formula & space group & system & functional & remark & calculated minimum direct energy gap [eV] & lab value \\
\hline
ZnSnAsP & Cc & - & DFT-LDA & - & 0.227 & - \\
Hg3Zn2CdS3Se3 & P31m & - & DFT (PBEsol) & doubtful: the gap is so narrow that the bands may be crossed or inverted & 0.118 & - \\
RbKCl2 & P4/mmm & - & DFT (PBE) & - & 4.883 & - \\
PbHgS$_{2}$ & R3m & - & HSE06@PBE & - & 1.654 & - \\
H$_{4}$MgCdO$_{4}$ & C2/m & two-dimensional crystal, 2-layer & r2SCAN+D3(BJ) & - & 3.179 & - \\
cubic InAs (1 1 0) surface & F$\bar{4}$3m & 4.3 Å slab & HSE06 hybrid DFT & - & 2.263 & bulk InAs (cubic, F-43m): band gap 0.36 eV (300 K) \\
chalcopyrite AgGaS$_{2}$ (1 1 0) surface & I$\bar{4}$2d & 8.2 Å slab & PBE+D3(BJ) & - & 1.668 & bulk AgGaS2 (I-42d): band gap 2.67 eV \\
SnSSe & P6$_{3}$mc & two-dimensional crystal, 2-layer & PBEsol+D3 & - & 1.188 & - \\
GaAlTe$_{2}$ & P3m1 & two-dimensional crystal, 1L nanosheet & HSE06@PBE & - & 2.949 & - \\
Sc$_{3}$AlN$_{4}$ (0 1 0) surface & C2/m & 6.2 Å slab & r2SCAN meta-GGA & - & 1.709 & - \\
InAl$_{2}$NP$_{2}$ (11$\bar{2}$0) surface & P3m1 & 5.6 Å slab & HSEsol & - & 1.481 & - \\
TiRuTe & F-43m & (110) surface, 6.4 Å film & GLLB-SC & - & 0.333 & - \\